DFT results

LDA run on Bi1 Sb1 Se1 Te2 (R3m), 2D form, 3 layers (remark: doubtful) finished: electron affinity = 4.95 eV